Within MACE-MPA-0 (machine-learned potential), hexagonal Ta₂VMn₃ (space group P6₃/mmc, hexagonal) (remark: without LO-TO splitting) is found to have a highest-frequency Γ mode without LO–TO splitting of 275 1/cm. rhombohedral C₄H₆N₄O₄ (space group R3̄, rhombohedral) was studied in rVV10 (remark: without LO-TO splitting), where its highest-frequency Γ mode without LO–TO splitting equals 3407 1/cm. Within DFT-PBEsol, tetragonal LaPtSn₂Si (space group I4mm, tetragonal) (remark: without LO-TO splitting) is found to have a highest-frequency Γ mode without LO–TO splitting of 380 1/cm. tetragonal AgCd₂InS₄ (space group I4̄2m, tetragonal) was studied in DFT-r2SCAN (remark: without LO-TO splitting), where its highest-frequency Γ mode without LO–TO splitting equals 313 1/cm. Within DFT-PBEsol, cubic Mn₃VRh₄ (space group Im3̄m, cubic) (remark: without LO-TO splitting) is found to have a highest-frequency Γ mode without LO–TO splitting of 280 1/cm. Within DFT-r2SCAN, tetragonal Mg₃Au₄Ga (space group P4/mmm, tetragonal) (remark: without LO-TO splitting) is found to have a highest-frequency Γ mode without LO–TO splitting of 274 1/cm. tetragonal Cu₃AsTe₄ (space group I4̄2m, tetragonal) was studied in PET-OMat-S (machine-learned potential) (remark: without LO-TO splitting), where its highest-frequency Γ mode without LO–TO splitting equals 183 1/cm. Within PET-OMat-S (machine-learned potential), Hf2FePdP2 (space group P-4m2) (remark: without LO-TO splitting) is found to have a highest-frequency Γ mode without LO–TO splitting of 308 1/cm. Within r2SCAN+D3(BJ), C18H10Cl2 (space group P-1) (at 2 GPa) (remark: without LO-TO splitting) is found to have a highest-frequency Γ mode without LO–TO splitting of 3220 1/cm. tetragonal LaPtAs (space group I4₁md, tetragonal) was studied in DFT-HSE06 (remark: without LO-TO splitting), where its highest-frequency Γ mode without LO–TO splitting equals 235 1/cm. orthorhombic CdSiAsN (space group I2₁2₁2₁, orthorhombic) was studied in DFT-PBEsol (remark: without LO-TO splitting), where its highest-frequency Γ mode without LO–TO splitting equals 885 1/cm. Within DFT-HSE06, tetragonal Hf₂Ti₂IrCu (space group P4/mmm, tetragonal) (remark: without LO-TO splitting) is found to have a highest-frequency Γ mode without LO–TO splitting of 338 1/cm. Within PET-OMat-S (machine-learned potential), cubic Pb₂FeH₆ (space group Fm3̄m, cubic) (remark: without LO-TO splitting) is found to have a highest-frequency Γ mode without LO–TO splitting of 1615 1/cm. rhombohedral Y₂PdZnO₆ (space group R3̄, rhombohedral) was studied in MACE-MPA-0 (machine-learned potential) (remark: without LO-TO splitting), where its highest-frequency Γ mode without LO–TO splitting equals 568 1/cm. Within PET-OMat-S (machine-learned potential), monoclinic ordered Hg₀.₆Zn₀.₄Te (space group Cm, monoclinic) (remark: without LO-TO splitting) is found to have a highest-frequency Γ mode without LO–TO splitting of 165 1/cm. Within MACE-MPA-0 (machine-learned potential), monoclinic CdGa₄Se₇ (space group C2/c, monoclinic) (remark: without LO-TO splitting) is found to have a highest-frequency Γ mode without LO–TO splitting of 252 1/cm.